Calculated properties

We ran RPBE//rev-vdW-DF2 on SiH4_ad on the Si termination of tetragonal MoSi2(112) already bearing Cl adatoms at an areal density of 8.1 nm⁻² (cell cross-section 1.24 nm^2) (remark: the same calculation in rev-vdW-DF2 missed its lab check on clean surfaces; the surface itself rearranges; the layer has a lower arrangement that the search missed; may include a further rebuilding of the surface) and found that its E_ads (negative if bound) is 0.28 eV and its E_ads − E_ads(clean surface), positive if weaker is 0.17 eV.
We ran DFT-r2SCAN on an In atom (bonded to 6 O; 3.30 Å from the defect) at interstitial H (charge -1; as H on metal; nearest metals In at 1.8 Å, In at 2.0 Å, In at 2.9 Å, In at 3.1 Å and In at 3.1 Å) in In2O3 with an amorphous structure (remark: not checked against measurements; a learned potential made the glass; usually not the lowest form at this charge; includes a lasting rearrangement of the glass; without the cell's charged background, about 0.2 eV higher per unit of positive charge; with the core hole its sign may differ) and found that its initial-state In 1s core-level binding energy shift relative to the In average in the defect-free film is 0.03 eV and its initial-state In 1s core-level binding energy shift relative to the same atom in the defect-free structure is 0.23 eV.
When the cobalt interstitial (Co_{i}) in ordered In0.25Al0.75As (No. 215) (ordered phase of the alloy) is calculated with r²SCAN with HSE06 band edges (remark: a lower state may be missing; a charge may not be stable), the highest thermodynamically stable charge state is 2 e.
We ran HSE06 ΔSCF on r²SCAN+rVV10 geometries on an O atom (in OH; bonded to H, and to 3 La of the surface; donating an H bond to O) of reacted H2O2 (split into 2 × OH (on La)) on pristine hexagonal La2O3(0001) (adsorbed at an areal density of 0.83/nm²) (remark: its lab check passed, but had no case like this; the substrate's O line converged slowly; other products may be lower; a little less sure, as it converged slowly) and found that its binding energy offset of the oxygen 1s photoemission peak from the substrate's own peak is 2.04 eV.
When random substitution of aluminum by titanium in NiAl (No. 221) (Al-site fraction 6%, overall site fraction 2.8/100) is calculated with LDA on PBEsol geometries, the g(EF), electronic density of states per atom at the Fermi level is 0.40 states/(eV atom).
We ran DFT-r2SCAN on solute Sn atoms in Ni2Al3 (No. 164) (element-rich limits at μi = μi(pure element) or where a vacancy formation energy reaches zero, other compounds neglected) (remark: this method missed its lab check; this route is in doubt) and found that its Ni-rich equilibrium activation enthalpy of diffusion via V_Ni, with its most stable site as the zero of energy is 7.04 eV, its equilibrium Ea for Al-vacancy-assisted diffusion from the ground-state site, Ni-rich is 2.83 eV, its equilibrium Ea for Ni-vacancy-assisted diffusion from the ground-state site, Al-rich is 2.78 eV and its Al-rich equilibrium activation enthalpy of diffusion via V_Al, with its most stable site as the zero of energy is 3.90 eV.
We ran r²SCAN+rVV10 on the ligand transfer F* + GeCl4 → Cl* + GeFCl3, which hands Cl to a top Zn atom (originally bonded to 4 F and 1 O) on fluorinated wurtzite ZnO(10-10) with 11.9 F/nm² (1.34 nm^2 surface supercell) (remark: not checked against measurements; the surface is metastable, as it has a lower form) and found that its energy of the lowest-energy bound state located relative to the separated reactants is -1.24 eV and its ΔE_rxn from the most strongly bound state found to the separated products is 0.78 eV.
We ran DD-PBE0 on F_O in low-density a-InGaZnO4 (5.53 g/cm³) (host O site with Zn/Ga/In/In neighbours originally at 1.82/1.90/2.21/2.49 Å) (remark: a learned potential made the glass; not checked against measurements; one site in one model) and found that its Fermi level, counted upwards from the conduction band minimum, at which the ion takes two electrons and parts into a neutral O vacancy and a distant ion (charge +1) is -0.16 eV.
When NH2 adsorbed on Ir(211) precovered with 1.6 (Cp) per nm² (1.82 nm² cell) is calculated with RPBE//rev-vdW-DF2 (remark: the same calculation in rev-vdW-DF2 missed its lab check on clean surfaces), the formation energy w.r.t. NH3(g) + H2(g) is -0.61 eV.
When the aqueous cleavage of the Si-O bond of SiF2-O in the ring SiF2O(SiH2O) (a cluster model of strained SiO2) by H3PO4 (3 further explicit waters, etchant at 1 mol/L, associative path) is calculated with ωB97M-V/C-PCM//B3LYP-D4 (remark: this method missed its lab check), the ΔGRC relative to isolated reactants (T = 25 °C) is 20.2 kJ/mol, the Gibbs free energy of the first intermediate (adduct) relative to the separated reactants at 25 °C is -8.1 kJ/mol, the free energy of the second transition state (2 hydrogen transfers) with respect to the isolated reactants at 25 °C is 1.3 kJ/mol, the ΔG of the second intermediate vs. separated reactants (adduct, 25 °C) is -24.0 kJ/mol, the ΔG‡ of TS3 for Si–O formation with H transfer at 25 °C, measured from the separated reactants is 21.8 kJ/mol and the relative Gibbs energy of intermediate 3 (adduct, 25 °C, separated reactants = 0) is -12.5 kJ/mol.
We ran DD-PBE0 on HSE06 geometries on an iron–phosphorus defect pair (Fe_{Ga}–P_{N}) in GaN (charge 0, spin 5/2, about C3v symmetry, nucleus: P with 3 Ga at 2.22 Å and 1 Fe at 2.25 Å, part of the defect, 2.25 Å from the atom with the most spin) (remark: the isotropic part lacks core polarization) and found that its A_iso(³¹P) is 63.5 MHz and its anisotropic part of the ³¹P hyperfine tensor, (A∥ − a_iso)/2 is 11.3 MHz.
We ran r²SCAN on HSE06 geometries on a carbon–chlorine defect pair (C_{Al}–Cl_{O}) in α-Al2O3 (charge +1, spin 1/2, about C1 symmetry, nucleus: O with 1 C at 1.40 Å and 3 Al at 1.95 to 2.18 Å, 1.4 Å from the atom with the most spin) (remark: in a test radical the isotropic part was over 25% off the all-electron value) and found that its isotropic hyperfine parameter a for ¹⁷O is -30.2 MHz and its anisotropic ¹⁷O hyperfine coupling constant b (A∥ = a + 2b) is -10.0 MHz.
When the band of the C-H stretch of CH bonded to two C (one mode per cell) at the reacting site after the step RuCp2 → Ru(C5H5)* + C5H5* on clean Cu(111) surface (supercell cross-section 0.9 nm²) is calculated with DFT-PBEsol (remark: not checked against measurements; the product may have lower forms), the IR intensity per cell with the field normal to the surface is 0.1 km/mol.
When an additional iridium atom in the amorphous Ga2O3 matrix (0 charge state, average over supercells) is calculated with PBEsol on r²SCAN geometries (remark: not checked against measurements; a learned potential made the glass; charge or spin leaves the guest in some cells), the migration barrier over 10 Å from the lowest-energy site is 3.21 eV.
We ran r²SCAN+rVV10 on tetragonal P42/nmc ZrO2 with Mg and Mo substituting 6.25% and 6.25% of the cations, respectively (zero external stress, random alloy modelled by one Zr28Mg2Mo2O64 SQS) and found that its effective number of nearest neighbors of Mg is 5.4, its average length of bonds to Mg is 2.120 Å, its effective number of nearest neighbors of Zr is 6.6, its average length of bonds to Zr is 2.147 Å, its effective number of nearest neighbors of Mo is 4.1 and its average length of bonds to Mo is 1.812 Å.
We ran RPBE+D4 on Ru substituting for Al at the coincidence interface of Al3Sc(111) with two sheets of graphene (one solute atom in 0.87 nm², cells matched 3:16 at the surfaces, in-plane twist 30°, graphene strains 1.8% and 1.8%) (remark: the same calculation in r2SCAN missed its lab check; an idealized interface, with no sites tried inside the graphene; a lower, rearranged form isn't counted) and found that its Rice-Wang change in cleavage work per impurity atom (negative when embrittling), impurity left on the Al3Sc side of the cleaved interface is -0.01 eV.
We ran r²SCAN+rVV10 on the ligand transfer F* + SOCl2 → Cl* + SOFCl, which hands Cl to a top Al atom (originally bonded to 4 F and 2 O) on amorphous AlOF model (1.39 nm^2 surface supercell) (remark: one site of one small amorphous model; the starting site has a lower form) and found that its product-state length of the new Cl-Al bond is 2.60 Å.
When the etch step *TaOCl + *Cl → TaOCl2(g) (the Ta is an adatom, and takes Cl from the terrace) on Ta(110) with 4.9 Cl per nm² on its terrace (1.23 nm² cell) is calculated with RPBE//r²SCAN+rVV10 (remark: not checked against measurements; the open-shell product is less sure), the maximum energy climb along the path through desorption, from any state to a later one is 3.24 eV.
When a hydroxyl's O at an O vacancy holding two H (charge +2) in amorphous In-Ga-Zn-O (In:Ga:Zn = 1:1:4) is calculated with DFT-r2SCAN (remark: such values missed their lab check; a learned potential made the glass; some sites aren't minima in HSE06), the average absolute ¹⁷O quadrupole coupling constant C_Q for 6 sites is 5.59 MHz, the minimum magnitude of the ¹⁷O quadrupolar coupling constant C_Q over 6 sites is 4.52 MHz, the max abs(C_Q) of ¹⁷O over 6 sites is 6.56 MHz and the standard deviation (1σ) of the magnitude of the ¹⁷O quadrupolar coupling constant C_Q over 6 sites is 0.66 MHz.
We ran DFT-HSE06 on a magnesium–phosphorus defect pair (Mg_{Si}–P_{C}) in 4H-SiC (4H polytype, charge 0, spin 1/2, on the quasi-cubic site of C and the quasi-cubic site of Si, about Cs symmetry, nucleus: P with 3 Si at 2.13 to 2.15 Å and 1 Mg at 2.34 Å, part of the defect, 3.22 Å from the atom with the most spin) and found that its Voronoi spin population of the atom is 0.035 electrons, its Ns↑ − Ns↓ in the atom's PAW sphere is 0.003 electrons, its p contribution to the site's PAW-sphere spin magnetisation is 0.021 electrons and its integrated d spin density inside the atomic PAW sphere is 0.002 electrons.
We ran DD-PBE0 on HSE06 geometries on N on C's site next to Si on C's site in C (Fd-3m) (charge 0, spin 1/2, about Cs symmetry, nucleus: N with 2 C at 1.44 Å and 1 Si at 1.65 Å, part of the defect, 2.04 Å from the atom with the most spin) (remark: the sign means little, as η is near 1) and found that its ¹⁴N nuclear quadrupole coupling constant is -4.02 MHz.
When gaseous Co(CO)2(NO)(NH3) (name: amminedicarbonyl(nitrosyl)cobalt) is calculated with binary-encounter-Bethe (BEB) theory on Hartree-Fock orbitals with an ωB97M-V threshold (remark: not checked against measurements; its ionization threshold is unsure; Hartree-Fock's electronic state differs from DFT's, so it's rougher; spin-contaminated), the ionization rate constant Kiz for Maxwellian electrons at Te = 2 eV is 7.2e-16 m³/s, the ionization rate constant Kiz for Maxwellian electrons at Te = 3 eV is 3.5e-15 m³/s, the ionization rate constant Kiz for Maxwellian electrons at Te = 5 eV is 1.7e-14 m³/s and the ionization rate constant Kiz for Maxwellian electrons at Te = 10 eV is 8e-14 m³/s.
We ran B2GP-PLYP-D3(BJ)//ωB97X-D3(BJ) on the gas-phase ion-pair formation e⁻ + Zr(NMe2)3(O2CH) → Zr(NMe2)2(O2CH)⁺ + NMe2⁻ + e⁻ (remark: not checked against measurements) and found that its thermochemical threshold at 0 K is 8.56 eV.
When a C atom (in CH3AlCl; bonded to 3 H and Al) of reacted AlMe2Cl (split into CH3AlCl2 (with Cl from the slab, on Cl) and CH3 (on Si)) on α-cristobalite SiO2(101) slab with a surface Cl density of 4.9 atoms/nm² (adsorbed at an areal density of 0.61/nm²) is calculated with r²SCAN+rVV10 (remark: other products may be lower), the C–H bond length is 1.09 Å, the C–Al bond length is 1.93 Å and the perpendicular height above the outermost heavy atom of the adsorbate-free substrate is 1.6 Å.
We ran r²SCAN+rVV10 on cation–anion codoped Pca2₁ ZrO2 (V on 12.5% of cation sites, N on 6.25% of anion sites) (unstressed, one Zr28V4O60N4 SQS, +P to −P along the lowest unconstrained path located, 32 f.u. switched) (remark: the polar phase is strongly distorted; a more distorted form of the stress-free polar phase is lower) and found that its average volume per cation in the transition-state structure is 33.90 Å³ and its calculated band-gap energy (at the transition state) is 2.13 eV.
We ran optB86b-vdW on ML AlS (GaSe prototype) atop polar ML α-In2Se3 (2×2 on √3×√3 cells, rotated by 30°, the polar layer strained to fit, as the polar layer's dipole switches from away from GaSe-type AlS to toward it) (remark: not checked against measurements; sensitive to the choice of valence shells) and found that its area-normalised change in total energy is 0.51 meV/Å².
We ran r²SCAN+rVV10 on the etch step Cl2(g) → Cl (on its neighbour Ge) + Cl (on the site's own Ge), with the surface's Ge-Ge (the named bond) parted (the first reaction of Cl2 near the Ge-Ge back bond of (*Ge)2GeF2; once the site has reacted with 1 F2) on Ge(111) with one F on each top Ge atom (1.25 nm^2 surface supercell) (remark: this method missed its lab check on barriers; an adsorbed atom starts beneath the surface; another bond may react more easily) and found that its activation barrier relative to the adsorbed state is 0.66 eV, its transition state energy with respect to the separated reactants is 0.41 eV, its activation energy of the reverse reaction is 2.10 eV and its largest cumulative energy rise between any state and a later one on the reaction pathway is 0.66 eV.
When a Ga atom (bonded to 5 O; to 4 O without the defect; 3.24 Å from the defect) at an O vacancy (charge +2; the missing O was bonded to 1 In and 2 Ga; nearest metals In at 2.4 Å, Ga at 2.5 Å, Ga at 2.6 Å, Ga at 2.8 Å and Ga at 3.2 Å) in a-InGaO (In:Ga = 1:2) is calculated with DFT-r2SCAN (remark: such values missed their lab check; a learned potential made the glass; includes a lasting rearrangement of the glass), the ⁷¹Ga quadrupole coupling constant (C_Q) is 22.6 MHz and the electric-field-gradient (EFG) asymmetry η is 0.77.
When an O atom (bonded to 1 In and 3 Zn at 1.96 to 2.19 Å) in amorphous In-Zn oxide (In:Zn = 1:2) (defect-free, quenched sample 6) is calculated with r²SCAN with semicore states (remark: such values missed their lab check; a learned potential made the glass), the electric quadrupole coupling constant C_Q of the O-17 nucleus is -2.02 MHz.
When Y diffusion in bulk Rh is calculated with DFT-PBEsol (remark: the same calculation in r2SCAN missed its lab check), the Em of the substitutional Y–Rh vacancy pair is 1.94 eV.
When the rupture of the Si–N bond of Si(NH2)2F-NHSiH3 (a molecular model of silicon nitride) by the HF2⁻ anion together with the NH4⁺ cation in water (associative mechanism, 3 additional explicit waters, preformed etchant complex at 1 mol/L) is calculated with ωB97M-V/C-PCM//B3LYP-D4 (remark: this method missed its lab check; in ωB97M-V/SMD it lies below a neighboring minimum, so is no barrier from that side), the Gibbs free energy change at 25 °C from the separated reactants to transition state 1 (Si-F bond-forming step) is 37.6 kJ/mol.
When gaseous MgH(vinyl) (name: hydrido(vinyl)magnesium) is calculated with G0W0@ωB97X-D3(BJ)//ωB97X-D3(BJ), the binding energy of the occupied level numbered 1 from the HOMO, degenerate sets counted once is 9.5 eV.